We ran r2SCAN + Kubo-Greenwood on PBEsol geometries on structurally amorphous Ni60Al15N25 (melt-quenched, begun with parallel moments, atoms at rest) (remark: the same calculation in PBEsol missed its lab check on glasses; some light atoms bonded to each other; this functional tends to overestimate metals' moments; a learned potential made the glass) and found that its ρ_0↑ with ↑ parallel to the starting moments is 460 μΩ·cm and its residual resistivity of one spin channel alone, spin antiparallel to the starting moments is 450 μΩ·cm.

We ran PBEsol + Kubo-Greenwood on Mo randomly substituted for Si in MoSi2 (molybdenum disilicide) (I4/mmm) (12.2 per 100 lattice sites, or 18% of the Si sites, begun with parallel moments, atoms at rest, averaged over directions) (remark: the true value may be far higher, owing to localization; the host has few or slow carriers, so it may be off severalfold; run without spin, though such a defect may be magnetic; a cell changed shape, which a film might not allow; relaxed without spin) and found that its spin-resolved residual resistivity for spin aligned with the starting magnetization is 630 μΩ·cm and its residual electrical resistivity of the down-spin subband alone (initial moments taken as spin up) is 630 μΩ·cm.

We ran r2SCAN + Kubo-Greenwood on PBEsol geometries on randomly distributed Al vacancies in RuAl (ruthenium aluminide) (Pm-3m) (11.8 per 100 lattice sites, or 24% of the Al sites, begun with parallel moments, atoms at rest, averaged over directions) (remark: this functional tends to overestimate metals' moments; relaxed without spin) and found that its spin-resolved residual resistivity for spin aligned with the starting magnetization is 160 μΩ·cm and its residual electrical resistivity of the down-spin subband alone (initial moments taken as spin up) is 170 μΩ·cm.

When anti-site disordering in TiSi (titanium monosilicide) (Pnma) (long-range order parameter 0.75, where 1 is ordered and 0 random, begun with parallel moments, atoms at rest, averaged over directions) is calculated with PBEsol + Kubo-Greenwood (remark: not checked against measurements; may be somewhat high, as the method gives the perfect crystal a resistivity too; the host has few or slow carriers, so it may be off severalfold; the lattice partly rebuilt itself on relaxing; a cell changed shape, which a film might not allow; relaxed without spin), the spin-resolved residual resistivity for spin aligned with the starting magnetization is 370 μΩ·cm and the residual electrical resistivity of the down-spin subband alone (initial moments taken as spin up) is 370 μΩ·cm.

When Cr randomly substituted for Mo in Mo (molybdenum) (Im-3m) (6.0 per 100 lattice sites, begun with parallel moments, atoms at rest, averaged over directions) is calculated with PBEsol + Kubo-Greenwood (remark: the extrapolation to zero broadening is over 20% unsure), the spin-resolved residual resistivity for spin aligned with the starting magnetization is 2.1 μΩ·cm and the residual electrical resistivity of the down-spin subband alone (initial moments taken as spin up) is 2.1 μΩ·cm.